Calculated properties

crystal  case  theory  remark  result
a-SiO₂ slab with 4.1 surface OH per nm²  (1-ethyl-1,4-cyclohexadiene)(ethylbenzene)ruthenium adsorbed on a full inhibitor layer of butylphosphonic acid (bound by BuPO3H2 + OH* → PC4H10O3* + H2O; 3.4 per nm²), less one molecule per cell,, 1.45 nm² cell  transition-state theory on HSE06-D3(BJ)//r2SCAN+rVV10  not checked against measurements; one patch of a glass that a learned potential made; the slab has a lower form; with estimated vibrations  Arrhenius activation energy of molecular desorption at 250 °C 0.96 eV; log10(k_des/s⁻¹) for molecular desorption at 150 °C 7.6; log10(k_des/s⁻¹) for molecular desorption at 250 °C 9.8; log10(k_des/s⁻¹) for molecular desorption at 350 °C 11.3
clean (0001) facet of Ru  TiCl4 adsorbed on a full inhibitor layer of acetylacetone (enol) (bound by Hacac → C5H7O2* + ½ H2; 2.5 per nm²), 1.57 nm² cell  transition-state theory on r2SCAN+rVV10  not checked against measurements; with estimated vibrations  Arrhenius activation energy of molecular desorption at 250 °C 0.69 eV; lg(A/s⁻¹) for desorption of the undissociated molecule, T = 250 °C 16.2; log10(k_des/s⁻¹) for molecular desorption at 150 °C 7.9; log10(k_des/s⁻¹) for molecular desorption at 250 °C 9.5; log10(k_des/s⁻¹) for molecular desorption at 350 °C 10.6
amorphous Si₃N₄ film surface with NH₂ and NH site densities of 4.3 and 4.3 nm⁻², respectively  benzenethiol adsorbed, 1.16 nm² cell  transition-state theory on optB88-vdW//r2SCAN+rVV10  not checked against measurements; one patch of a glass that a learned potential made; the slab has a lower form  Arrhenius activation energy of molecular desorption at 250 °C 0.80 eV; log10(k_des/s⁻¹) for molecular desorption at 150 °C 7.7; log10(k_des/s⁻¹) for molecular desorption at 250 °C 9.5; log10(k_des/s⁻¹) for molecular desorption at 350 °C 10.7; log10(k_des/s⁻¹) for molecular desorption at 450 °C 11.6
clean (110) facet of Mo  bis(ethylbenzene)molybdenum adsorbed on a full inhibitor layer of bis(dimethylamino)dimethylsilane (bound by SiMe2(NMe2)2 → SiC6H17N2* + ½ H2; 2.0 per nm²), less one molecule per cell,, 1.54 nm² cell  transition-state theory on r2SCAN+rVV10  not checked against measurements; a structure isn't fully relaxed; with estimated vibrations  Arrhenius activation energy of molecular desorption at 250 °C 2.16 eV; lg(A/s⁻¹) for desorption of the undissociated molecule, T = 250 °C 19.1; log10(k_des/s⁻¹) for molecular desorption at 150 °C -6.7; log10(k_des/s⁻¹) for molecular desorption at 250 °C -1.8; log10(k_des/s⁻¹) for molecular desorption at 350 °C 1.6
clean (110) facet of W  HfCl4 adsorbed on a full inhibitor layer of (dimethylamino)dimethyl(octyl)silane (bound by SiMe2(nOct)(NMe2) → SiC11H26N* + CH3*; 1.3 per nm²), less one molecule per cell,, 1.48 nm² cell  transition-state theory on optB88-vdW//r2SCAN+rVV10  not checked against measurements; with estimated vibrations  Arrhenius activation energy of molecular desorption at 250 °C 2.20 eV; log10(k_des/s⁻¹) for molecular desorption at 150 °C -7.9; log10(k_des/s⁻¹) for molecular desorption at 250 °C -2.8; log10(k_des/s⁻¹) for molecular desorption at 350 °C 0.5
a-HfO₂ slab with 6.7 surface OH per nm²  butanethiol adsorbed, 1.19 nm² cell  transition-state theory on optB88-vdW//r2SCAN+rVV10  not checked against measurements; one patch of a glass that a learned potential made  Arrhenius activation energy of molecular desorption at 250 °C 1.06 eV; log10(k_des/s⁻¹) for molecular desorption at 150 °C 5.3; log10(k_des/s⁻¹) for molecular desorption at 250 °C 7.7; log10(k_des/s⁻¹) for molecular desorption at 350 °C 9.3; log10(k_des/s⁻¹) for molecular desorption at 450 °C 10.5
a-Al₂O₃ slab with 7.2 surface OH per nm²  MoO2Br2 adsorbed, 1.11 nm² cell  transition-state theory on rev-vdW-DF2//r2SCAN+rVV10  not checked against measurements; includes a surface proton's move; one patch of a glass that a learned potential made; the slab has a lower form  Arrhenius activation energy of molecular desorption at 250 °C 1.28 eV; log10(k_des/s⁻¹) for molecular desorption at 150 °C 3.1; log10(k_des/s⁻¹) for molecular desorption at 250 °C 6.0; log10(k_des/s⁻¹) for molecular desorption at 350 °C 8.0; log10(k_des/s⁻¹) for molecular desorption at 450 °C 9.4
bare Cu(111)  HfCl4 adsorbed on a full inhibitor layer of CF3COOH (bound by CF3COOH → C2O2F3* + ½ H2; 6.1 per nm²), less one molecule per cell,, 1.48 nm² cell  transition-state theory on r2SCAN+rVV10  not checked against measurements; it binds more strongly between the inhibitors; rates may be too high at low temperature; with estimated vibrations  Arrhenius activation energy of molecular desorption at 250 °C 0.59 eV; lg(A/s⁻¹) for desorption of the undissociated molecule, T = 250 °C 16.5; log10(k_des/s⁻¹) for molecular desorption at 150 °C 9.4; log10(k_des/s⁻¹) for molecular desorption at 250 °C 10.8; log10(k_des/s⁻¹) for molecular desorption at 350 °C 11.7
bare TiN(100)  bis(ethylcyclopentadienyl)ruthenium adsorbed on a full inhibitor layer of bis(dimethylamino)dimethylsilane (bound by SiMe2(NMe2)2 → SiC4H12N* + C2H6N*; 1.1 per nm²), less one molecule per cell,, 1.78 nm² cell  transition-state theory on optB88-vdW//r2SCAN+rVV10  not checked against measurements; with estimated vibrations  Arrhenius activation energy of molecular desorption at 250 °C 1.10 eV; log10(k_des/s⁻¹) for molecular desorption at 150 °C 5.1; log10(k_des/s⁻¹) for molecular desorption at 250 °C 7.7; log10(k_des/s⁻¹) for molecular desorption at 350 °C 9.3
hydroxylated m-ZrO₂(1̄11) with 4.5 × 10¹⁴ bridging OH/cm²  bis(ethylcyclopentadienyl)ruthenium adsorbed on a full inhibitor layer of aniline (bound by aniline + OH* → C6H6N* + H2O; 2.3 per nm²), less one molecule per cell,, 1.33 nm² cell  transition-state theory on ωB97M-V//r2SCAN+rVV10  not checked against measurements; with estimated vibrations  Arrhenius activation energy of molecular desorption at 250 °C 1.26 eV; log10(k_des/s⁻¹) for molecular desorption at 150 °C 3.2; log10(k_des/s⁻¹) for molecular desorption at 250 °C 6.1; log10(k_des/s⁻¹) for molecular desorption at 350 °C 8.0